Calculated properties

* Ti2Ni2GaBi (I-42d, tetragonal): DFT (r2SCAN) V/N 17 Å^3/atom
* CrSn3Br2Cl6 (C2/m, monoclinic): r²SCAN+U+rVV10 V/N 29 Å^3/atom